Relaxed structures from a DFT study of these cases:
- a layer of atomic F on the Cu(111) surface; 5.9 F atoms/nm²
- subsurface interstitial F under the Cu(111) surface
- inward diffusion of F at the Cu(111) surface
- outward diffusion of F at the Cu(111) surface
- the transition state for diffusion of F into the Cu(111) surface

They can include metastable forms, forms that only their symmetry keeps from distorting, and reference structures, such as a clean host or a free molecule. Many lattices were held, and may come from another functional. Learned potentials proposed many of the starting structures, and made any amorphous part.

A slab (54 Cu and 3 F atoms), relaxed in rev-vdW-DF2 with the first 18 atoms held:
57
Lattice="7.6515 0 0 -3.8258 6.6264 0 0 0 23.9" pbc="T T F"
Cu 0 0 5.5
Cu 2.55 0 5.5
Cu 5.101 0 5.5
Cu -1.275 2.209 5.5
Cu 1.275 2.209 5.5
Cu 3.826 2.209 5.5
Cu -2.55 4.418 5.5
Cu 0 4.418 5.5
Cu 2.55 4.418 5.5
Cu 0 1.472 7.583
Cu 2.551 1.472 7.583
Cu 5.101 1.472 7.583
Cu -1.275 3.681 7.583
Cu 1.275 3.681 7.583
Cu 3.826 3.681 7.583
Cu -2.551 5.89 7.583
Cu 0 5.89 7.583
Cu 2.55 5.89 7.583
Cu 1.278 0.735 9.672
Cu 3.823 0.735 9.672
Cu 6.376 0.739 9.672
Cu -0.003 2.944 9.672
Cu 2.551 2.948 9.672
Cu 5.103 2.943 9.672
Cu -1.275 5.156 9.672
Cu 1.277 5.152 9.672
Cu 3.823 5.152 9.672
Cu 0 0 11.756
Cu 2.551 0 11.786
Cu 5.1 0 11.756
Cu -1.275 2.209 11.786
Cu 1.276 2.209 11.756
Cu 3.826 2.208 11.756
Cu -2.55 4.417 11.756
Cu 0 4.417 11.756
Cu 2.55 4.417 11.786
Cu 0.011 1.466 13.858
Cu 2.552 1.484 13.858
Cu 5.091 1.467 13.858
Cu -1.275 3.695 13.858
Cu 1.264 3.673 13.858
Cu 3.836 3.674 13.858
Cu -2.561 5.884 13.857
Cu 0.013 5.884 13.858
Cu 2.551 5.902 13.858
Cu 6.377 0.697 15.902
Cu 1.243 0.754 15.902
Cu 3.861 0.755 15.904
Cu 2.55 2.905 15.904
Cu 0.032 2.963 15.903
Cu 5.069 2.965 15.903
Cu -1.274 5.116 15.903
Cu 1.243 5.17 15.903
Cu 3.859 5.171 15.902
F 6.376 2.205 17.34
F 2.554 4.416 17.341
F -1.276 6.626 17.34

A slab (54 Cu and 3 F atoms), relaxed in rev-vdW-DF2 with the first 18 atoms held:
57
Lattice="7.6515 0 0 -3.8258 6.6264 0 0 0 23.9" pbc="T T F"
Cu 0 0 5.5
Cu 2.55 0 5.5
Cu 5.101 0 5.5
Cu -1.275 2.209 5.5
Cu 1.275 2.209 5.5
Cu 3.826 2.209 5.5
Cu -2.55 4.418 5.5
Cu 0 4.418 5.5
Cu 2.55 4.418 5.5
Cu 0 1.472 7.583
Cu 2.551 1.472 7.583
Cu 5.101 1.472 7.583
Cu -1.275 3.681 7.583
Cu 1.275 3.681 7.583
Cu 3.826 3.681 7.583
Cu -2.551 5.89 7.583
Cu 0 5.89 7.583
Cu 2.55 5.89 7.583
Cu 1.275 0.736 9.673
Cu 3.826 0.737 9.672
Cu 6.375 0.737 9.673
Cu 0 2.946 9.673
Cu 2.549 2.945 9.672
Cu 5.1 2.944 9.673
Cu -1.276 5.154 9.672
Cu 1.274 5.153 9.673
Cu 3.826 5.154 9.673
Cu 2.554 0.001 11.767
Cu 7.649 0.001 11.767
Cu -1.273 2.211 11.767
Cu 1.275 2.205 11.767
Cu 3.822 2.21 11.767
Cu -0.004 4.419 11.767
Cu 2.552 4.418 11.767
Cu 5.101 4.413 11.767
Cu 1.274 6.623 11.767
Cu 5.1 1.472 13.832
Cu 1.274 3.68 13.833
Cu -2.55 5.889 13.832
Cu -0.001 1.472 13.873
Cu 2.55 1.472 13.873
Cu -1.275 3.68 13.873
Cu 3.825 3.679 13.873
Cu 0 5.889 13.873
Cu 2.549 5.889 13.873
Cu 3.81 0.726 15.911
Cu 6.39 0.726 15.911
Cu 1.275 0.752 15.911
Cu -0.016 2.934 15.912
Cu 2.565 2.934 15.911
Cu 5.1 2.962 15.911
Cu -1.259 5.143 15.912
Cu 3.81 5.143 15.91
Cu 1.274 5.169 15.912
F 5.101 1.471 17.379
F 1.277 3.68 17.379
F -2.551 5.888 17.378

A slab (54 Cu and 3 F atoms), relaxed in rev-vdW-DF2 with the first 18 atoms held:
57
Lattice="7.6515 0 0 -3.8258 6.6264 0 0 0 23.9" pbc="T T F"
Cu 0 0 5.5
Cu 2.55 0 5.5
Cu 5.101 0 5.5
Cu -1.275 2.209 5.5
Cu 1.275 2.209 5.5
Cu 3.826 2.209 5.5
Cu -2.55 4.418 5.5
Cu 0 4.418 5.5
Cu 2.55 4.418 5.5
Cu 0 1.472 7.583
Cu 2.551 1.472 7.583
Cu 5.101 1.472 7.583
Cu -1.275 3.681 7.583
Cu 1.275 3.681 7.583
Cu 3.826 3.681 7.583
Cu -2.551 5.89 7.583
Cu 0 5.89 7.583
Cu 2.55 5.89 7.583
Cu 1.279 0.733 9.672
Cu 3.821 0.732 9.672
Cu 6.376 0.735 9.666
Cu -0.002 2.945 9.673
Cu 2.55 2.946 9.676
Cu 5.103 2.945 9.673
Cu -1.275 5.154 9.674
Cu 1.277 5.151 9.672
Cu 3.824 5.151 9.672
Cu 1.275 2.206 11.759
Cu 3.825 2.205 11.758
Cu 6.376 2.198 11.765
Cu 0.005 4.417 11.765
Cu 2.55 4.415 11.792
Cu 5.096 4.416 11.765
Cu -1.275 6.624 11.788
Cu 1.276 6.624 11.755
Cu 3.823 6.624 11.755
Cu -1.276 3.666 13.823
Cu 0.007 1.466 13.857
Cu 2.55 1.485 13.862
Cu 5.092 1.466 13.857
Cu 1.273 3.666 13.881
Cu 3.824 3.666 13.88
Cu -2.575 5.89 13.856
Cu 0.023 5.891 13.857
Cu 2.549 5.894 13.864
Cu -1.275 5.143 15.837
Cu 1.251 0.709 15.915
Cu 3.846 0.71 15.917
Cu 6.375 0.691 15.895
Cu 0.012 2.969 15.897
Cu 5.084 2.97 15.896
Cu 1.217 5.169 15.936
Cu 3.883 5.17 15.935
Cu 2.548 2.92 15.95
F 6.374 2.187 17.332
F 2.547 1.314 17.395
F 2.551 4.531 17.358

A slab (54 Cu and 3 F atoms), relaxed in rev-vdW-DF2 with the first 18 atoms held:
57
Lattice="7.6515 0 0 -3.8258 6.6264 0 0 0 23.9" pbc="T T F"
Cu 0 0 5.5
Cu 2.55 0 5.5
Cu 5.101 0 5.5
Cu -1.275 2.209 5.5
Cu 1.275 2.209 5.5
Cu 3.826 2.209 5.5
Cu -2.55 4.418 5.5
Cu 0 4.418 5.5
Cu 2.55 4.418 5.5
Cu 0 1.472 7.583
Cu 2.551 1.472 7.583
Cu 5.101 1.472 7.583
Cu -1.275 3.681 7.583
Cu 1.275 3.681 7.583
Cu 3.826 3.681 7.583
Cu -2.551 5.89 7.583
Cu 0 5.89 7.583
Cu 2.55 5.89 7.583
Cu 1.279 0.735 9.672
Cu 3.822 0.734 9.671
Cu 6.376 0.736 9.666
Cu 0.001 2.946 9.674
Cu 2.549 2.945 9.679
Cu 5.101 2.949 9.671
Cu -1.277 5.154 9.672
Cu 1.275 5.151 9.674
Cu 3.829 5.15 9.672
Cu 5.102 0 11.753
Cu 1.276 2.203 11.773
Cu 3.828 2.207 11.76
Cu 6.376 2.207 11.753
Cu -2.549 4.417 11.788
Cu -0.003 4.418 11.769
Cu 2.555 4.418 11.773
Cu -3.824 6.625 11.753
Cu -1.275 6.624 11.788
Cu 5.1 1.472 13.84
Cu -0.001 1.468 13.855
Cu 2.559 1.485 13.881
Cu -1.267 3.658 13.857
Cu 1.284 3.675 13.86
Cu 3.818 3.666 13.881
Cu -2.568 5.899 13.862
Cu 0.023 5.893 13.857
Cu 2.553 5.89 13.855
Cu 1.287 0.673 15.923
Cu 3.807 0.709 15.919
Cu 6.396 0.723 15.876
Cu -0.046 2.983 15.91
Cu 5.113 2.972 15.919
Cu -1.273 5.151 15.872
Cu 1.218 5.171 15.91
Cu 3.886 5.172 15.923
Cu 2.581 2.926 15.963
F 1.12 2.116 17.339
F 2.553 4.599 17.339
F 5.136 1.45 17.358

A slab (54 Cu and 3 F atoms), relaxed in rev-vdW-DF2 with the first 18 atoms held:
57
Lattice="7.6515 0 0 -3.8258 6.6264 0 0 0 23.9" pbc="T T F"
Cu 0 0 5.5
Cu 2.55 0 5.5
Cu 5.101 0 5.5
Cu -1.275 2.209 5.5
Cu 1.275 2.209 5.5
Cu 3.826 2.209 5.5
Cu -2.55 4.418 5.5
Cu 0 4.418 5.5
Cu 2.55 4.418 5.5
Cu 0 1.472 7.583
Cu 2.551 1.472 7.583
Cu 5.101 1.472 7.583
Cu -1.275 3.681 7.583
Cu 1.275 3.681 7.583
Cu 3.826 3.681 7.583
Cu -2.551 5.89 7.583
Cu 0 5.89 7.583
Cu 2.55 5.89 7.583
Cu 1.275 0.736 9.654
Cu 3.83 0.735 9.666
Cu 6.372 0.736 9.669
Cu -0.001 2.948 9.663
Cu 2.551 2.949 9.667
Cu 5.1 2.945 9.669
Cu -1.274 5.152 9.671
Cu 1.275 5.154 9.663
Cu 3.824 5.151 9.672
Cu 0 0.001 11.745
Cu 2.548 0.002 11.742
Cu -1.277 2.213 11.749
Cu 1.273 2.208 11.74
Cu 3.826 2.212 11.749
Cu 0.007 4.415 11.764
Cu 2.542 4.419 11.778
Cu 5.098 4.412 11.761
Cu 1.274 6.618 11.775
Cu -0.021 1.485 13.82
Cu 2.564 1.491 13.813
Cu 5.104 1.501 13.838
Cu -2.554 5.871 13.819
Cu -0.026 5.884 13.84
Cu -1.295 3.675 13.861
Cu 1.273 3.659 13.869
Cu 3.833 3.67 13.876
Cu 2.57 5.898 13.867
Cu 1.283 0.748 15.783
Cu 3.844 0.738 15.844
Cu 6.349 0.72 15.885
Cu 2.536 2.94 15.915
Cu 0.008 2.973 15.888
Cu -1.228 5.191 15.902
Cu 1.27 5.167 15.867
Cu 3.792 5.178 15.907
F -2.528 4.682 17.342
F -1.086 2.113 17.469
Cu 4.709 2.48 17.461
F 2.913 2.737 17.87

A slab (54 Cu and 3 F atoms), relaxed in rev-vdW-DF2 with the first 18 atoms held:
57
Lattice="7.6515 0 0 -3.8258 6.6264 0 0 0 23.9" pbc="T T F"
Cu 0 0 5.5
Cu 2.55 0 5.5
Cu 5.101 0 5.5
Cu -1.275 2.209 5.5
Cu 1.275 2.209 5.5
Cu 3.826 2.209 5.5
Cu -2.55 4.418 5.5
Cu 0 4.418 5.5
Cu 2.55 4.418 5.5
Cu 0 1.472 7.583
Cu 2.551 1.472 7.583
Cu 5.101 1.472 7.583
Cu -1.275 3.681 7.583
Cu 1.275 3.681 7.583
Cu 3.826 3.681 7.583
Cu -2.551 5.89 7.583
Cu 0 5.89 7.583
Cu 2.55 5.89 7.583
Cu 1.28 0.734 9.661
Cu 3.82 0.737 9.674
Cu 6.374 0.738 9.661
Cu -0.002 2.946 9.66
Cu 2.553 2.945 9.661
Cu 5.099 2.946 9.674
Cu -1.279 5.158 9.673
Cu 1.274 5.154 9.672
Cu 3.827 5.151 9.662
Cu 0.012 0.006 11.729
Cu 5.091 0.01 11.743
Cu 1.276 2.194 11.726
Cu -0.014 4.421 11.742
Cu 2.542 0.005 11.79
Cu 3.822 2.217 11.766
Cu 6.373 2.212 11.761
Cu 2.556 4.414 11.766
Cu 5.094 4.417 11.767
Cu 1.215 3.578 13.738
Cu 2.61 5.994 13.743
Cu -0.01 5.897 13.825
Cu -0.004 1.476 13.866
Cu 2.566 1.499 13.879
Cu 5.095 1.472 13.87
Cu -1.275 3.692 13.871
Cu 3.869 3.659 13.878
Cu -2.564 5.867 13.881
F 1.874 4.804 15.261
Cu 1.282 0.739 15.896
Cu 3.803 0.71 15.931
Cu 6.37 0.733 15.934
Cu 0.005 2.96 15.933
Cu 5.081 2.965 15.932
Cu -1.257 5.198 15.934
Cu 2.579 2.83 16.074
Cu 3.943 5.197 16.075
Cu 0.911 5.38 17.072
F 6.329 2.242 17.426
F 2.617 4.389 17.574

A slab (54 Cu and 3 F atoms), relaxed in rev-vdW-DF2 with the first 18 atoms held:
57
Lattice="7.6515 0 0 -3.8258 6.6264 0 0 0 23.9" pbc="T T F"
Cu 0 0 5.5
Cu 2.55 0 5.5
Cu 5.101 0 5.5
Cu -1.275 2.209 5.5
Cu 1.275 2.209 5.5
Cu 3.826 2.209 5.5
Cu -2.55 4.418 5.5
Cu 0 4.418 5.5
Cu 2.55 4.418 5.5
Cu 0 1.472 7.583
Cu 2.551 1.472 7.583
Cu 5.101 1.472 7.583
Cu -1.275 3.681 7.583
Cu 1.275 3.681 7.583
Cu 3.826 3.681 7.583
Cu -2.551 5.89 7.583
Cu 0 5.89 7.583
Cu 2.55 5.89 7.583
Cu 1.275 0.735 9.661
Cu 3.825 0.735 9.66
Cu 6.375 0.735 9.661
Cu -0.001 2.945 9.665
Cu 2.549 2.944 9.665
Cu 5.1 2.944 9.665
Cu -1.276 5.156 9.673
Cu 1.274 5.156 9.673
Cu 3.825 5.155 9.673
Cu 1.273 2.212 11.749
Cu 3.823 2.212 11.748
Cu 6.374 2.211 11.748
Cu -0.002 0.006 11.759
Cu 2.55 0.007 11.76
Cu 5.098 0.007 11.76
Cu -0.003 4.413 11.762
Cu 2.548 4.413 11.761
Cu 5.1 4.413 11.762
Cu -0.004 1.501 13.828
Cu 2.547 1.502 13.827
Cu 5.096 1.503 13.827
Cu -2.553 5.875 13.832
Cu -0.003 5.874 13.833
Cu 2.546 5.875 13.832
Cu -1.279 3.675 13.875
Cu 1.27 3.677 13.873
Cu 3.821 3.678 13.872
Cu 1.271 0.734 15.832
Cu 3.821 0.732 15.835
Cu 6.368 0.735 15.833
Cu -1.28 5.237 15.911
Cu 1.271 5.238 15.912
Cu 3.82 5.239 15.908
Cu -0.007 2.866 15.968
Cu 2.545 2.868 15.964
Cu 5.091 2.872 15.962
F -1.279 3.847 17.319
F 1.272 3.843 17.318
F 3.821 3.851 17.318

A slab (54 Cu and 3 F atoms), relaxed in rev-vdW-DF2 with the first 18 atoms held:
57
Lattice="7.6515 0 0 -3.8258 6.6264 0 0 0 23.9" pbc="T T F"
Cu 0 0 5.5
Cu 2.55 0 5.5
Cu 5.101 0 5.5
Cu -1.275 2.209 5.5
Cu 1.275 2.209 5.5
Cu 3.826 2.209 5.5
Cu -2.55 4.418 5.5
Cu 0 4.418 5.5
Cu 2.55 4.418 5.5
Cu 0 1.472 7.583
Cu 2.551 1.472 7.583
Cu 5.101 1.472 7.583
Cu -1.275 3.681 7.583
Cu 1.275 3.681 7.583
Cu 3.826 3.681 7.583
Cu -2.551 5.89 7.583
Cu 0 5.89 7.583
Cu 2.55 5.89 7.583
Cu 2.553 2.892 9.617
Cu 1.231 5.182 9.617
Cu 3.876 5.183 9.617
Cu 1.285 0.734 9.695
Cu 3.822 0.733 9.695
Cu 6.379 0.736 9.693
Cu 0.005 2.947 9.694
Cu 5.102 2.947 9.694
Cu -1.272 5.162 9.696
Cu 2.554 4.419 11.418
Cu 0.005 0.004 11.798
Cu 2.561 0.001 11.849
Cu 5.114 0.003 11.797
Cu -1.266 2.209 11.787
Cu 1.28 2.21 11.798
Cu 3.841 2.21 11.796
Cu -2.539 4.413 11.797
Cu 0.009 4.413 11.798
F 2.586 4.404 13.375
Cu 0.01 1.478 13.895
Cu 2.568 1.5 13.912
Cu 5.122 1.476 13.89
Cu -1.258 3.675 13.89
Cu -2.555 5.879 13.913
Cu 0.039 5.878 13.912
Cu 4.08 3.548 14.321
Cu 1.063 3.553 14.286
Cu 2.567 6.152 14.279
Cu 1.294 0.739 15.92
Cu 3.841 0.74 15.921
Cu -1.259 5.153 15.92
Cu 6.392 0.755 16.244
Cu 2.564 2.821 16.21
Cu 1.183 5.22 16.195
Cu 3.952 5.225 16.207
Cu 0.002 2.939 16.253
Cu 5.13 2.938 16.286
F 2.564 4.428 17.526
F -1.251 2.201 17.72

A slab (54 Cu and 3 F atoms), relaxed in rev-vdW-DF2 with the first 18 atoms held:
57
Lattice="7.6515 0 0 -3.8258 6.6264 0 0 0 23.9" pbc="T T F"
Cu 0 0 5.5
Cu 2.55 0 5.5
Cu 5.101 0 5.5
Cu -1.275 2.209 5.5
Cu 1.275 2.209 5.5
Cu 3.826 2.209 5.5
Cu -2.55 4.418 5.5
Cu 0 4.418 5.5
Cu 2.55 4.418 5.5
Cu 0 1.472 7.583
Cu 2.551 1.472 7.583
Cu 5.101 1.472 7.583
Cu -1.275 3.681 7.583
Cu 1.275 3.681 7.583
Cu 3.826 3.681 7.583
Cu -2.551 5.89 7.583
Cu 0 5.89 7.583
Cu 2.55 5.89 7.583
Cu 3.837 5.162 9.643
Cu 1.28 0.73 9.675
Cu 3.821 0.735 9.687
Cu 6.375 0.736 9.673
Cu 0.001 2.949 9.666
Cu 2.55 2.928 9.656
Cu 5.098 2.948 9.672
Cu -1.282 5.166 9.674
Cu 1.259 5.164 9.656
Cu 2.574 4.435 11.612
Cu -1.275 2.214 11.738
Cu 1.269 2.196 11.738
Cu -0.02 4.426 11.737
Cu 2.558 0.008 11.822
Cu 5.112 0.006 11.779
Cu 3.833 2.221 11.779
Cu 5.08 4.432 11.769
Cu 3.822 6.611 11.769
F 1.943 4.082 13.608
Cu -0.008 1.457 13.782
Cu -1.3 3.693 13.782
Cu 2.558 1.521 13.881
Cu 5.111 1.485 13.869
Cu -2.526 5.91 13.914
Cu 0.042 5.879 13.881
Cu 3.955 3.656 14.01
Cu 2.592 6.03 14.016
Cu 0.721 3.369 15.025
Cu 3.833 0.744 15.878
Cu 1.291 0.897 15.902
Cu -1.132 5.095 15.904
Cu 6.435 0.809 15.991
Cu 5.187 2.97 15.986
Cu 4.023 5.273 16.032
Cu 2.691 2.864 16.373
Cu 1.272 5.325 16.377
Cu -0.08 2.905 17.068
F 2.803 4.565 17.538
F 6.024 2.01 17.817

A slab (54 Cu and 3 F atoms), relaxed in rev-vdW-DF2 with the first 18 atoms held:
57
Lattice="7.6515 0 0 -3.8258 6.6264 0 0 0 23.9" pbc="T T F"
Cu 0 0 5.5
Cu 2.55 0 5.5
Cu 5.101 0 5.5
Cu -1.275 2.209 5.5
Cu 1.275 2.209 5.5
Cu 3.826 2.209 5.5
Cu -2.55 4.418 5.5
Cu 0 4.418 5.5
Cu 2.55 4.418 5.5
Cu 0 1.472 7.583
Cu 2.551 1.472 7.583
Cu 5.101 1.472 7.583
Cu -1.275 3.681 7.583
Cu 1.275 3.681 7.583
Cu 3.826 3.681 7.583
Cu -2.551 5.89 7.583
Cu 0 5.89 7.583
Cu 2.55 5.89 7.583
Cu 3.83 0.738 9.642
Cu 1.267 0.743 9.66
Cu 6.371 0.741 9.671
Cu 0.003 2.947 9.683
Cu 2.549 2.945 9.674
Cu 5.103 2.935 9.671
Cu -1.273 5.141 9.659
Cu 1.274 5.151 9.673
Cu 3.826 5.153 9.67
Cu 2.573 0.013 11.644
Cu 7.633 0.009 11.731
Cu 5.099 4.395 11.728
Cu 5.076 0.014 11.756
Cu -1.263 2.217 11.799
Cu 1.284 2.213 11.78
Cu 3.824 2.18 11.759
Cu 0.006 4.425 11.78
Cu 2.551 4.419 11.759
F -2.007 6.204 13.615
Cu 3.827 3.618 13.772
Cu 2.491 5.931 13.77
Cu 0.025 1.475 13.893
Cu 5.149 1.505 13.915
Cu -1.267 3.709 13.892
Cu 1.278 3.688 13.882
Cu 2.58 1.567 13.963
Cu 0.094 5.876 13.963
Cu 4.368 5.478 15.103
Cu 6.577 0.643 15.942
Cu 0.097 3.009 15.928
Cu 5.114 3.181 15.943
Cu 3.951 0.815 15.962
Cu 2.649 3.014 15.984
Cu 1.38 5.214 15.983
Cu 1.454 0.839 16.225
Cu -1.102 5.269 16.224
F 6.346 2.199 17.309
Cu 4.24 5.398 17.367
F 2.516 4.403 17.628

A slab (54 Cu and 3 F atoms), relaxed in rev-vdW-DF2 with the first 18 atoms held:
57
Lattice="7.6515 0 0 -3.8258 6.6264 0 0 0 23.9" pbc="T T F"
Cu 0 0 5.5
Cu 2.55 0 5.5
Cu 5.101 0 5.5
Cu -1.275 2.209 5.5
Cu 1.275 2.209 5.5
Cu 3.826 2.209 5.5
Cu -2.55 4.418 5.5
Cu 0 4.418 5.5
Cu 2.55 4.418 5.5
Cu 0 1.472 7.583
Cu 2.551 1.472 7.583
Cu 5.101 1.472 7.583
Cu -1.275 3.681 7.583
Cu 1.275 3.681 7.583
Cu 3.826 3.681 7.583
Cu -2.551 5.89 7.583
Cu 0 5.89 7.583
Cu 2.55 5.89 7.583
Cu 1.276 0.734 9.666
Cu 3.822 0.735 9.66
Cu 6.38 0.735 9.664
Cu 0.001 2.946 9.667
Cu 2.55 2.948 9.666
Cu 5.1 2.946 9.659
Cu -1.274 5.159 9.667
Cu 1.276 5.152 9.673
Cu 3.824 5.156 9.672
Cu 5.104 0.001 11.742
Cu -1.275 2.212 11.744
Cu 1.276 2.212 11.749
Cu 3.829 2.211 11.737
Cu -2.548 4.416 11.747
Cu 0.001 0 11.776
Cu 2.552 0.001 11.77
Cu 0.001 4.414 11.758
Cu 2.551 4.417 11.785
Cu -0.007 1.499 13.841
Cu 2.553 1.501 13.815
Cu 5.109 1.477 13.81
Cu -2.546 5.869 13.844
Cu 0.022 5.871 13.833
Cu -1.268 3.679 13.857
Cu 1.263 3.681 13.883
Cu 3.837 3.676 13.851
Cu 2.538 5.893 13.871
Cu 1.291 0.74 15.837
Cu 3.811 0.738 15.807
Cu 6.387 0.704 15.882
Cu 2.549 2.865 15.914
Cu 5.061 2.954 15.872
Cu -1.317 5.205 15.898
Cu 3.88 5.199 15.907
Cu 0.027 2.899 15.97
Cu 1.289 5.21 15.959
F 2.774 4.294 17.335
F -0.093 4.498 17.33
F 6.111 2.052 17.351

A slab (54 Cu and 3 F atoms), relaxed in rev-vdW-DF2 with the first 18 atoms held:
57
Lattice="7.6515 0 0 -3.8258 6.6264 0 0 0 23.9" pbc="T T F"
Cu 0 0 5.5
Cu 2.55 0 5.5
Cu 5.101 0 5.5
Cu -1.275 2.209 5.5
Cu 1.275 2.209 5.5
Cu 3.826 2.209 5.5
Cu -2.55 4.418 5.5
Cu 0 4.418 5.5
Cu 2.55 4.418 5.5
Cu 0 1.472 7.583
Cu 2.551 1.472 7.583
Cu 5.101 1.472 7.583
Cu -1.275 3.681 7.583
Cu 1.275 3.681 7.583
Cu 3.826 3.681 7.583
Cu -2.551 5.89 7.583
Cu 0 5.89 7.583
Cu 2.55 5.89 7.583
Cu 1.279 0.737 9.676
Cu 3.826 0.733 9.665
Cu 6.373 0.737 9.676
Cu 0 2.946 9.668
Cu 2.547 2.944 9.657
Cu 5.104 2.944 9.657
Cu -1.274 5.159 9.665
Cu 1.275 5.159 9.665
Cu 3.826 5.16 9.668
Cu 3.826 2.186 11.72
Cu -2.539 4.425 11.735
Cu 2.54 4.425 11.735
Cu 0 0.006 11.762
Cu 2.561 0.003 11.78
Cu 5.091 0.003 11.78
Cu -1.276 2.218 11.759
Cu 1.277 2.218 11.759
Cu 0 4.424 11.754
Cu 3.826 3.591 13.69
Cu 0.001 1.471 13.833
Cu -1.277 3.702 13.845
Cu 1.278 3.703 13.845
Cu -2.518 5.922 13.822
Cu 2.52 5.922 13.822
Cu 2.535 1.496 13.876
Cu 5.119 1.497 13.875
Cu 0.001 5.871 13.913
F 3.831 4.722 15.388
Cu 0.001 2.973 15.828
Cu 1.271 0.814 15.935
Cu 3.828 0.787 15.898
Cu 6.384 0.814 15.935
Cu 2.513 2.906 16
Cu 5.143 2.905 15.999
Cu -1.24 5.25 15.996
Cu 1.246 5.25 15.997
Cu 3.828 5.816 17.211
F -2.313 4.362 17.49
F 2.317 4.357 17.49

A slab (54 Cu and 3 F atoms), relaxed in rev-vdW-DF2 with the first 18 atoms held:
57
Lattice="7.6515 0 0 -3.8258 6.6264 0 0 0 23.9" pbc="T T F"
Cu 0 0 5.5
Cu 2.55 0 5.5
Cu 5.101 0 5.5
Cu -1.275 2.209 5.5
Cu 1.275 2.209 5.5
Cu 3.826 2.209 5.5
Cu -2.55 4.418 5.5
Cu 0 4.418 5.5
Cu 2.55 4.418 5.5
Cu 0 1.472 7.583
Cu 2.551 1.472 7.583
Cu 5.101 1.472 7.583
Cu -1.275 3.681 7.583
Cu 1.275 3.681 7.583
Cu 3.826 3.681 7.583
Cu -2.551 5.89 7.583
Cu 0 5.89 7.583
Cu 2.55 5.89 7.583
Cu 1.274 0.736 9.674
Cu 3.824 0.737 9.675
Cu 6.38 0.735 9.671
Cu 0.001 2.946 9.665
Cu 2.552 2.942 9.672
Cu 5.1 2.946 9.666
Cu -1.274 5.155 9.673
Cu 1.273 5.155 9.678
Cu 3.827 5.158 9.678
Cu 0.001 0.002 11.793
Cu 5.107 0.003 11.765
Cu -1.273 2.213 11.75
Cu 1.269 2.214 11.763
Cu 3.833 2.216 11.763
Cu -2.548 4.416 11.763
Cu -0.001 4.411 11.772
Cu 2.55 4.417 11.764
Cu -1.278 6.624 11.774
Cu 2.549 1.496 13.819
Cu 5.118 1.482 13.844
Cu 0.014 5.873 13.844
Cu -0.013 1.49 13.857
Cu -1.279 3.681 13.862
Cu 1.283 3.692 13.885
Cu 3.822 3.699 13.867
Cu -2.554 5.866 13.88
Cu 2.548 5.877 13.886
Cu 3.805 0.741 15.82
Cu 1.291 0.746 15.858
Cu 6.371 0.78 15.92
Cu 0.012 2.886 15.931
Cu 2.529 2.903 15.924
Cu 5.127 2.93 15.896
Cu -1.307 5.213 15.927
Cu 1.275 5.172 15.952
Cu 3.859 5.169 15.998
F 3.85 3.425 17.389
F -0.143 4.34 17.354
F 2.537 6.042 17.404

A slab (54 Cu and 3 F atoms), relaxed in rev-vdW-DF2 with the first 18 atoms held:
57
Lattice="7.6515 0 0 -3.8258 6.6264 0 0 0 23.9" pbc="T T F"
Cu 0 0 5.5
Cu 2.55 0 5.5
Cu 5.101 0 5.5
Cu -1.275 2.209 5.5
Cu 1.275 2.209 5.5
Cu 3.826 2.209 5.5
Cu -2.55 4.418 5.5
Cu 0 4.418 5.5
Cu 2.55 4.418 5.5
Cu 0 1.472 7.583
Cu 2.551 1.472 7.583
Cu 5.101 1.472 7.583
Cu -1.275 3.681 7.583
Cu 1.275 3.681 7.583
Cu 3.826 3.681 7.583
Cu -2.551 5.89 7.583
Cu 0 5.89 7.583
Cu 2.55 5.89 7.583
Cu 1.278 0.738 9.666
Cu 3.823 0.734 9.665
Cu 6.376 0.735 9.667
Cu 0.004 2.944 9.665
Cu 2.547 2.944 9.665
Cu 5.102 2.946 9.659
Cu -1.274 5.158 9.665
Cu 1.277 5.155 9.674
Cu 3.825 5.155 9.668
Cu -1.275 2.212 11.743
Cu 3.827 2.21 11.741
Cu -2.548 4.416 11.743
Cu 0.004 0.003 11.757
Cu 2.553 0.002 11.775
Cu 5.098 0.003 11.762
Cu 1.278 2.21 11.775
Cu 0.001 4.418 11.75
Cu 2.551 4.414 11.762
Cu -0.016 1.48 13.839
Cu 2.574 1.487 13.844
Cu 5.103 1.479 13.84
Cu -1.27 3.685 13.824
Cu 3.832 3.681 13.84
Cu -2.552 5.873 13.839
Cu 2.546 5.888 13.846
Cu 1.274 3.7 13.866
Cu 0.014 5.88 13.868
Cu 1.281 0.74 15.85
Cu 3.771 0.76 15.904
Cu 6.441 0.76 15.893
Cu 0.026 2.924 15.898
Cu 2.543 2.888 15.904
Cu 5.087 2.937 15.861
Cu -1.281 5.188 15.901
Cu 3.878 5.199 15.892
Cu 1.251 5.141 15.953
F 5.106 0.198 17.324
F -1.303 3.667 17.34
F 2.718 4.329 17.322

A slab (54 Cu and 3 F atoms), relaxed in rev-vdW-DF2 with the first 18 atoms held:
57
Lattice="7.6515 0 0 -3.8258 6.6264 0 0 0 23.9" pbc="T T F"
Cu 0 0 5.5
Cu 2.55 0 5.5
Cu 5.101 0 5.5
Cu -1.275 2.209 5.5
Cu 1.275 2.209 5.5
Cu 3.826 2.209 5.5
Cu -2.55 4.418 5.5
Cu 0 4.418 5.5
Cu 2.55 4.418 5.5
Cu 0 1.472 7.583
Cu 2.551 1.472 7.583
Cu 5.101 1.472 7.583
Cu -1.275 3.681 7.583
Cu 1.275 3.681 7.583
Cu 3.826 3.681 7.583
Cu -2.551 5.89 7.583
Cu 0 5.89 7.583
Cu 2.55 5.89 7.583
Cu 1.276 0.736 9.67
Cu 3.818 0.732 9.664
Cu 6.375 0.737 9.664
Cu 0 2.945 9.678
Cu 2.543 2.94 9.662
Cu 5.101 2.944 9.663
Cu 1.268 5.149 9.663
Cu -1.275 5.154 9.67
Cu 3.828 5.154 9.665
Cu 0.005 0.005 11.744
Cu 5.082 0.006 11.732
Cu 3.823 2.187 11.73
Cu -2.543 4.418 11.742
Cu 2.546 4.414 11.744
Cu 2.552 -0.001 11.787
Cu 1.276 2.205 11.773
Cu 6.373 2.208 11.77
Cu -0.003 4.42 11.774
Cu 3.864 3.566 13.735
Cu 2.472 5.978 13.74
Cu 1.249 3.665 13.825
Cu -2.544 5.894 13.825
Cu -0.004 1.453 13.866
Cu 2.545 1.477 13.904
Cu 5.097 1.469 13.896
Cu -1.295 3.691 13.866
Cu 0.002 5.883 13.906
F 3.309 4.848 15.252
Cu 0.004 2.953 15.859
Cu 1.291 0.723 15.957
Cu 3.806 0.729 15.971
Cu 6.452 0.77 15.969
Cu 2.494 2.858 16.03
Cu 5.168 2.996 15.967
Cu -1.286 5.182 15.959
Cu 1.17 5.153 16.032
Cu 4.208 5.389 17.111
F 5.077 1.468 17.432
F 2.489 4.385 17.539
